Formula; Symmetry; Theory; Remark; Result
LaBi3O6; P-1; r2SCAN+rVV10; -; computed least direct gap 1.87 eV
AgCuI2; #122; r2SCAN+rVV10; -; "density 5.82 g/cm³; energy above competing phases 26 meV/atom; cohesive energy 2.76 eV/atom"
FePdSbO5; #2; r2SCAN+U+rVV10; -; formation energy -1.40 eV per atom
Ti4MnIn2Al (112); #123; r2SCAN meta-GGA; -; work function 4.25 eV
SrRuSi; P4/nmm; r2SCAN meta-GGA; -; magnetic moment 0.00 μB per atom
strontium magnesium fluoride; #36; r2SCAN meta-GGA; -; bulk modulus 74 GPa
molybdenum monoxide; #141; r2SCAN meta-GGA; -; magnetic moment 0.00 μB per atom
GaMo3N5; #187; r2SCAN meta-GGA; -; "density 7.18 g/cm³; energy above competing phases 134 meV/atom; cohesive energy 5.30 eV/atom; states at Fermi level 0.15 per eV per atom"
ScV2Pd4Sb4 (001); #121; r2SCAN meta-GGA; -; surface energy 1.14 J/m²
Y2PtAl; #38; r2SCAN meta-GGA; with spin-orbit coupling; energy above competing phases 71 meV/atom
Nb2SiO7; #22; r2SCAN+rVV10; -; "density 3.78 g/cm³; energy above competing phases 97 meV/atom; cohesive energy 6.70 eV/atom"
Ni2NbSi; Pmn21; r2SCAN meta-GGA; -; formation energy -0.56 eV per atom
RuSiO4; I41md; r2SCAN meta-GGA; -; "largest atomic moment 0.94 μB; magnetisation 0.00 T; lead of parallel spins over the best other order -173 meV per magnetic atom"
Ni2Pd3; R-3m; r2SCAN meta-GGA; -; lead of parallel spins over the best other order -7 meV per magnetic atom
Fe4Co9Al3; Pm-3m; OFR2; -; magnetic moment 1.47 μB per atom
HfTiMn4; F-43m; DFT (PBEsol); -; volume 12.9 Å³ per atom
Ag2Nb2S5; #26; r2SCAN+rVV10; -; formation energy -0.86 eV per atom
La2CuCrO6; P-1; r2SCAN+U; -; computed least direct gap 0.96 eV
Cu5Si2S; #12; r2SCAN meta-GGA; -; formation energy -0.14 eV per atom
SrMg4O5; #79; r2SCAN+rVV10; -; volume 11.4 Å³ per atom
Mn5SiO12; #65; r2SCAN+U; -; bulk modulus 261 GPa
Ga2MoO6; #13; r2SCAN meta-GGA; -; volume 11.3 Å³ per atom
Ta2NiO4Se2; C2/c; r2SCAN meta-GGA; -; "density 7.60 g/cm³; energy above competing phases 60 meV/atom; cohesive energy 6.20 eV/atom"
germanium dibromide; #227; r2SCAN meta-GGA; -; magnetic moment 0.00 μB per atom
OsSb2O7; #15; r2SCAN+rVV10; -; magnetic moment 0.00 μB per atom
Mg13Rh(CN2)14; #164; DFT (PBEsol); -; formation energy -0.57 eV per atom
LiBrF4; #129; r2SCAN meta-GGA; -; formation energy -1.65 eV per atom
Zr3Co3GaSi2; #62; r2SCAN meta-GGA; -; formation energy -0.72 eV per atom
Y2SbTeCl; #160; r2SCAN+rVV10; -; computed band gap 0.76 eV
MnFeF5; #2; r2SCAN+U; -; magnetic moment 0.00 μB per atom
Na2YbMgS3 (101); #62; r2SCAN meta-GGA; -; surface energy 0.77 J/m²
LiPbMnTa2S5; #156; r2SCAN meta-GGA; -; "largest atomic moment 3.88 μB; magnetisation 0.00 T; size of the spin polarisation at Fermi level 0.00 %; lead of parallel spins over the best other order -264 meV per magnetic atom"